Simulation summary

| compound | symmetry | functional | compression modulus [GPa] | experiment |
|---|---|---|---|---|
| BaSrF2Cl2 | Imma | DFT (PBE) | 43 | - |
| CsCl-type AlCo | - | PET-OMat-S (machine-learned potential) | 176 | bulk modulus 162 GPa (CsCl type) |
| body-centered cubic niobium metal | - | DFT (PBE) | 171 | bulk modulus 170 GPa (bcc) |
| GeSi2C2Sn | I-4m2 | PET-OMAD-S (machine-learned potential) | 125 | - |
| Cd6Se3TeS2 | Cm | PET-OMAD-S (machine-learned potential) | 52 | - |
| Nb3W5 | Im-3m | r2SCAN meta-GGA | 262 | - |
| Li2KAgF4 | I-4 | DFT (PBE) | 36 | - |
| Nb2W2SSe7 | Pm | GFN1-xTB (tight binding) | 55 | - |